Calculated properties

According to PBE0-D3(BJ)//ωB97X-D3(BJ), gaseous MgCp(vinyl) (name: (cyclopentadienyl)(vinyl)magnesium) (remark: not checked against measurements) has a vertical ionization energy of 8.59 eV and an adiabatic ionisation energy of 8.07 eV.